First-principles data

According to HSE06 hybrid DFT, V_O near the m-ZrO2(001)/a-SiO2 interface (4.9 Å from interface 1 in a-SiO2, coordinated by 2 Si) (remark: one site in one model; shallow levels aren't counted) has a preferred charge state with EF at the top of the valence band of monoclinic ZrO2 of 2 e and a stable charge state at EF = E_CBM of monoclinic ZrO2 of 0.00 e.